Q: What does HSE03 give for BMg$_{2}$Pt$_{4}$ [#65] ((001) plane strained biaxially by -2%)?
A: The calculated band gap is 0.0 eV.

Task: estimate the RS-DDH result for O$_{8}$PtTe$_{2}$ [#12].
Answer: calculated minimum vertical band gap 3.278 eV

Task: estimate the PET-MAD-S 1.6 (machine-learned potential) result for Nb$_{8}$Ru [#139] (uniaxial [100] strain of +1%).
Answer: volume 18 A^3/atom

Task: estimate the r²SCAN result for Cr$_{3}$S$_{4}$ [#148] (remark: doubtful: the average over energy may be far from the value at the Fermi level itself, and can even change the other way).
Answer: electronic density of states near the Fermi level (within about 0.4 eV) 0.641 states/eV per atom

Task: estimate the PET-OMat-S (machine-learned potential) result for Nb3W [Immm].
Answer: bulk modulus B$_{0}$ 194 GPa

Task: estimate the HSE06+D3(BJ) result for S$_{7}$Sb$_{2}$ [#2].
Answer: calculated minimum vertical band gap 1.993 eV

Task: estimate the PBEsol result for As$_{2}$CsGe$_{2}$K [#156].
Answer: formation energy -0.3 eV/atom

Task: estimate the DD-r2SCANH result for RbNa2TcO4 [I-4].
Answer: calculated band gap 3.4 eV

Task: estimate the PBEsol result for Pt$_{3}$S$_{3}$Se$_{2}$Te [#8] ((001) plane strained biaxially by -1.6%).
Answer: volume 20 A^3/atom

Task: estimate the r²SCAN result for BaMgNH [P63mc].
Answer: photon energy at which the absorption coefficient reaches 10 μm⁻¹ 2.464 eV, 589 nm reflectivity 22.94 %, real part of the complex refractive index at 589 nm 2.839, optical extinction coefficient at a wavelength of 589 nm 0.001, real part of the complex refractive index at 193 nm 1.931 and optical extinction coefficient at a wavelength of 193 nm 1.017

Q: What does r²SCAN give for MnRhBi3 [Cmmm]?
A: The total magnetic moment per atom is 0.8 μB per atom.

Task: estimate the rev-vdW-DF2 result for orpiment (arsenious sulfide) [#14] ((010) plane strained biaxially by -2%).
Answer: m$_{h}$* (harmonic average over directions) 0.674 m0, E(ε) − E(0) 5.303 meV atom⁻¹ and mean in-plane stress σ$_{∥}$ (positive = tensile) -1.889 GPa

Task: estimate the LDA result for CrO$_{4}$Sc [#141] (input cell in Fddd, No. 70) (remark: doubtful: it includes the strain energy of another functional's geometry).
Answer: formation energy -3.0 eV/atom

Task: estimate the MACE-MPA-0 (machine-learned potential) result for Al$_{6}$SrZn$_{4}$ [#187] (remark: without LO-TO splitting).
Answer: highest Γ-point phonon frequency 278 cm⁻¹

Q: What does DD-r2SCANH give for C$_{2}$H$_{10}$N$_{2}$Se$_{5}$ [#18]?
A: The calculated band gap is 2.1 eV.

Task: estimate the r2SCAN+D3(BJ) result for PtS$_{2}$Se$_{2}$Ta [#10] (P = 8 GPa).
Answer: longest Se–neighbour distance in the first coordination sphere 2.566 Å and relative volume change -12.71 %